{"compound": "Ir(111) on YF3(010) (β-YF3 structure)", "method": "r²SCAN+rVV10", "remark": "this method failed a lab check: a work of adhesion's change between two substrates", "work of separation [J/m²]": 0.41, "work of adhesion (at most twice the metal's surface energy) [J/m²]": 0.41, "contact angle [degrees]": 149}
{"compound": "AgInS2(110) deposited on CdSiAs2(110)", "method": "r²SCAN+rVV10", "remark": "not checked against measurements", "valence offset (film less substrate) [eV]": -0.47, "conduction offset (film less substrate) [eV]": -0.79}
{"compound": "a-Hf0.6Ca0.4O1.37N0.15 on 4H-SiC", "method": "dielectric-dependent PBE0", "remark": "a learned potential made the glass", "calculated insulator gap [eV]": 5.235}
{"compound": "a-Al0.7Zr0.3O1.65 on 4H-SiC", "method": "r²SCAN with hybrid band edges", "remark": "a learned potential made the glass", "hole barrier [eV]": 2.525}
{"compound": "cubic La2O3(110)/LaScO3(100) interface", "method": "r²SCAN+rVV10", "work of separation [J/m²]": 1.56, "shortest distance across [Å]": 2.13, "interface dipole [eV]": -2.27}
{"compound": "W(110) bonded to CuAlO2(01−12) (delafossite structure)", "method": "r²SCAN+rVV10", "spacing [Å]": 1.82}
{"compound": "YSi(111)/Bi2MoO6(110) contact", "method": "r²SCAN+rVV10 with HSE06 band edges", "remark": "this method failed a lab check: a barrier's change between two metals on one substrate", "electron barrier [eV]": 0.07, "hole barrier [eV]": 2.97}
{"compound": "MgPd(110)/cubic ZnS(110) interface", "method": "r²SCAN+rVV10", "remark": "this method failed a lab check: work of separation", "work of separation [J/m²]": 1.15}
{"compound": "AlInN2(010) [wurtzite (10-10)]/LaN(100) interface", "method": "r²SCAN+rVV10", "work of separation [J/m²]": 1.48, "shortest distance across [Å]": 2.24, "interface dipole [eV]": 1.45}
{"compound": "Zr2Pd on AlN(0001)", "method": "r²SCAN", "interface energy [J/m²]": 1.58}
{"compound": "TiAl(101)/AlF3(10-11) interface", "method": "r²SCAN+rVV10", "remark": "this method failed a lab check: work of separation", "work of separation [J/m²]": 1.23}
{"compound": "Fm-3m ScS(100) on I-42d MgGeAs2(001)", "method": "r²SCAN+rVV10 with HSE06 band edges", "remark": "this method failed a lab check: a barrier's change between two metals on one substrate", "electron barrier [eV]": 1.23, "hole barrier [eV]": 0.28}
{"compound": "Ti5Si4(100)/TaON(11-1) interface", "method": "r²SCAN+rVV10", "remark": "this method failed a lab check: work of separation", "work of separation [J/m²]": 2.69}
{"compound": "Hf on ZnS(001)", "method": "r²SCAN", "interface energy [J/m²]": -0.85}
{"compound": "Se_Ge at the NiGe(212)/Ge(001) interface", "system": "1.55×10¹⁴ cm⁻²", "method": "r²SCAN", "remark": "the Fermi level reaches a band edge; an idealized interface; this method failed its lab check", "shift of the electron barrier (doped less clean) [eV]": -0.19}
{"compound": "monoclinic MoO2(100)/InGaO3(0001) interface", "method": "r²SCAN+rVV10", "shortest distance across [Å]": 1.86, "interface dipole [eV]": 0.07}
{"compound": "Sb(0001) on SrF2(111) (fluorite structure)", "method": "r²SCAN+rVV10 with HSE06 band edges", "electron barrier [eV]": 4.15}
{"compound": "TlBiTe2(0001)/KSmS2(10-14) interface", "method": "r²SCAN+rVV10", "work of separation [J/m²]": 0.26, "shortest distance across [Å]": 3.15, "interface dipole [eV]": 0.14}
{"compound": "P42/nmc HfO2(100) on Pnma YF3(010)", "method": "r²SCAN+rVV10 with HSE06 band edges", "valence offset (film less substrate) [eV]": 2.42, "conduction offset (film less substrate) [eV]": -1.59}
{"compound": "AgAlS2(101)/TaRuSb(110) interface", "method": "r²SCAN+rVV10", "work of separation [J/m²]": 1.72, "shortest distance across [Å]": 2.45, "interface dipole [eV]": 0.33}
{"compound": "amorphous B0.7Al0.3O1.5 on monolayer WS2", "method": "dielectric-dependent PBE0", "remark": "a learned potential made the glass; this method failed its lab check", "calculated insulator gap [eV]": 9.244}
{"compound": "NdSb(100)/Ba3P14(010) interface", "method": "r²SCAN+rVV10", "shortest distance across [Å]": 2.81, "interface dipole [eV]": -0.17}
{"compound": "Ir(111)–monolayer BiOBr interface", "method": "r²SCAN+rVV10 with HSE06 band edges", "remark": "this method failed a lab check: a barrier's change between two contacts, against spectra", "hole barrier [eV]": 3.065}
{"compound": "Lu3In gate electrode on a-SiO2", "method": "r²SCAN", "remark": "a learned potential made the glass", "effective work function [eV]": 3.438, "work function of the parted electrode [eV]": 3.051, "unrelaxed work of separation [J/m²]": 2.368}
{"compound": "LaNi2(111)/MgPd(111) interface", "method": "r²SCAN+rVV10", "shortest distance across [Å]": 2.49}
{"compound": "Zn(0001) bonded to Al-terminated AlB2(0001) (aluminium diboride structure)", "method": "r²SCAN+rVV10", "work of separation [J/m²]": 1.19, "work of adhesion (at most twice the metal's surface energy) [J/m²]": 1.15, "contact angle [degrees]": 0, "spacing [Å]": 2.31}
{"compound": "Pm-3m LaSn3(110) on F-43m BAs(110)", "method": "r²SCAN+rVV10", "remark": "this method failed a lab check: work of separation", "work of separation [J/m²]": 1.76}
{"compound": "CaF2(111)/InVO4(010) interface", "method": "r²SCAN+rVV10", "work of separation [J/m²]": 0.68, "shortest distance across [Å]": 2.07, "interface dipole [eV]": -1.49}
{"compound": "Ta2Si/Si(100) interface, with segregated Y", "method": "r²SCAN", "interface energy [J/m²]": 1.03}
{"compound": "CoAl(110) on ZnO(10−10) (wurtzite structure)", "method": "r²SCAN+rVV10", "remark": "this method failed its lab check", "work of separation [J/m²]": 1.79, "work of adhesion (at most twice the metal's surface energy) [J/m²]": 1.79, "contact angle [degrees]": 109}
{"compound": "NbGe2/InAs(100) interface", "method": "r²SCAN", "interface energy [J/m²]": 1.28}
{"compound": "HfSn on GaN(0001)", "method": "r²SCAN", "interface energy [J/m²]": -1.01}